Computed values

amorphous 5:1:3 indium-gallium-zinc oxide, Ga atom (bonded to 5 O at 1.84 to 2.06 Å), pristine structure from quench run 4 | r2SCAN with semicore states (remark: such values missed their lab check; a learned potential made the glass) | NQCC C_Q for Ga-71 -15.0 MHz
a-InGaZnO₄ (low density, 4.75 g/cc), Ga atom (bonded to 5 O at 1.85 to 2.02 Å), pristine structure from quench run 6 | r2SCAN with semicore states (remark: such values missed their lab check; a learned potential made the glass) | NQCC C_Q for Ga-71 -11.2 MHz
amorphous In-Ga-O with In:Ga = 2:1, Ga atom (bonded to 4 O; 2.86 Å from the defect) at interstitial H (charge -1; as H on metal; nearest metals Ga at 1.5 Å, Ga at 2.6 Å, Ga at 2.9 Å, In at 2.9 Å and In at 3.3 Å) | r2SCAN meta-GGA (remark: such values missed their lab check; a learned potential made the glass; usually not the lowest form at this charge; includes a lasting rearrangement of the glass; the sign means little, as η is near 1) | NQCC C_Q for Ga-71 14.1 MHz | asymmetry parameter η of the electric field gradient tensor 1
amorphous In-Ga-Zn oxide (In:Ga:Zn = 1:3:6), Ga atom (neighbours O at 1.80, 1.81 and 1.87 Å; H at 1.65 Å; nearest metal Zn at 2.64 Å; 1.65 Å from the defect) at an O vacancy holding one H (charge +1; as H on metal; the missing O was bonded to 2 Ga and 2 Zn; nearest metals Ga at 1.9 Å, Zn at 2.1 Å, Zn at 2.5 Å, Ga at 3.0 Å and Zn at 3.1 Å) | r2SCAN meta-GGA (remark: such values missed their lab check; a learned potential made the glass) | NQCC C_Q for Ga-71 15.3 MHz | asymmetry parameter η of the electric field gradient tensor 0.43
amorphous 1:3:2 indium-gallium-zinc oxide, Ga atom (bonded to 5 O at 1.89 to 2.03 Å), pristine structure from quench run 1 | r2SCAN meta-GGA (remark: such values missed their lab check; a learned potential made the glass; the sign means little, as η is near 1) | NQCC C_Q for Ga-71 13.8 MHz | asymmetry parameter η of the electric field gradient tensor 0.98
amorphous In-Ga-Zn oxide (In:Ga:Zn = 3:1:2), Ga atom (bonded to 5 O; 3.51 Å from the defect) at an O vacancy (charge +2; the missing O was bonded to 1 In, 1 Ga and 2 Zn; nearest metals Zn at 2.6 Å, Zn at 2.9 Å, Ga at 3.1 Å, In at 3.1 Å and In at 3.4 Å) | HSE06 on r2SCAN geometries (remark: such values missed their lab check; a learned potential made the glass; includes a lasting rearrangement of the glass) | NQCC C_Q for Ga-71 -24.4 MHz
amorphous 4:2:3 indium-gallium-zinc oxide, Ga atom (bonded to 4 O at 1.85 to 1.87 Å), pristine structure from quench run 4 | HSE06 on r2SCAN geometries (remark: such values missed their lab check; a learned potential made the glass) | NQCC C_Q for Ga-71 41.0 MHz
amorphous Ga₂O₃, Ga atom (bonded to 5 O; 3.75 Å from the defect) at interstitial H (charge +1; as a hydroxyl; nearest metals Ga at 2.4 Å, Ga at 2.5 Å, Ga at 2.7 Å, Ga at 3.1 Å and Ga at 3.3 Å) | LAK on r2SCAN geometries (remark: such values missed their lab check; a learned potential made the glass; includes a lasting rearrangement of the glass; the sign means little, as η is near 1) | NQCC C_Q for Ga-71 -17.4 MHz
amorphous 1:2:1 indium-gallium-zinc oxide, Ga atom (bonded to 4 O; 3.47 Å from the defect) at interstitial H (charge +1; as a hydroxyl; nearest metals Ga at 2.4 Å, Zn at 2.7 Å, In at 2.7 Å, Ga at 2.8 Å and In at 3.0 Å) | r2SCAN meta-GGA (remark: such values missed their lab check; a learned potential made the glass) | NQCC C_Q for Ga-71 10.9 MHz | asymmetry parameter η of the electric field gradient tensor 0.83
amorphous In-Ga-Zn oxide (In:Ga:Zn = 3:1:1), Ga atom (bonded to 4 O; 3.99 Å from the defect) at an O vacancy (charge +2; the missing O was bonded to 1 In and 3 Zn; nearest metals Zn at 2.2 Å, Zn at 2.6 Å, In at 2.7 Å, Zn at 2.7 Å and Zn at 3.3 Å) | HSE06 on r2SCAN geometries (remark: such values missed their lab check; a learned potential made the glass) | NQCC C_Q for Ga-71 -19.8 MHz
amorphous In-Ga-O with In:Ga = 1:2, Ga atom (bonded to 5 O; to 6 O without the defect; 3.67 Å from the defect) at an O vacancy (charge +2; the missing O was bonded to 2 In and 1 Ga; nearest metals Ga at 2.1 Å, In at 2.4 Å, In at 2.7 Å, Ga at 3.0 Å and Ga at 3.4 Å) | HSE06 on r2SCAN geometries (remark: such values missed their lab check; a learned potential made the glass) | NQCC C_Q for Ga-71 -23.4 MHz
amorphous In-Ga-O with In:Ga = 3:1, Ga atom (bonded to 5 O; 2.79 Å from the defect) at interstitial H (charge -1; as a hydroxyl; nearest metals In at 2.6 Å, In at 2.6 Å, In at 2.7 Å, Ga at 2.8 Å and Ga at 2.9 Å) | r2SCAN meta-GGA (remark: such values missed their lab check; a learned potential made the glass; it may ionize in a larger cell; metals trap two of the electrons, and in HSE06 such forms are almost never as stable as charge +1) | NQCC C_Q for Ga-71 10.7 MHz | asymmetry parameter η of the electric field gradient tensor 0.87
amorphous Ga-Zn-O with Ga:Zn = 1:2, Ga atom (bonded to 4 O; 3.88 Å from the defect) at an O vacancy (charge 0; the missing O was bonded to 1 Ga and 3 Zn; nearest metals Zn at 1.5 Å, Ga at 1.7 Å, Zn at 2.0 Å, Zn at 3.1 Å and Zn at 3.2 Å) | LAK on r2SCAN geometries (remark: such values missed their lab check; a learned potential made the glass) | NQCC C_Q for Ga-71 17.2 MHz
amorphous Ga-Zn-O with Ga:Zn = 2:1, Ga atom (bonded to 4 O at 1.83 to 1.90 Å) (the 3rd highest in coupling of 3 such), pristine structure from quench run 1 | HSE06 on r2SCAN geometries (remark: such values missed their lab check; a learned potential made the glass) | NQCC C_Q for Ga-71 -20.8 MHz
amorphous In-Ga oxide (In:Ga = 1:5), Ga atom (bonded to 4 O; 3.70 Å from the defect) at an O vacancy (charge 0; the missing O was bonded to 1 In and 2 Ga; nearest metals In at 1.5 Å, Ga at 1.8 Å, Ga at 2.5 Å, Ga at 3.4 Å and Ga at 3.7 Å) | HSE06 on r2SCAN geometries (remark: such values missed their lab check; a learned potential made the glass) | NQCC C_Q for Ga-71 16.1 MHz
amorphous In-Ga-Zn oxide (In:Ga:Zn = 2:2:1), Ga atom (bonded to 4 O; 3.27 Å from the defect) at interstitial H (charge +1; as a hydroxyl; nearest metals Ga at 2.4 Å, In at 2.6 Å, In at 2.7 Å, In at 3.0 Å and Ga at 3.3 Å) | HSE06 on r2SCAN geometries (remark: such values missed their lab check; a learned potential made the glass; includes a lasting rearrangement of the glass) | NQCC C_Q for Ga-71 15.1 MHz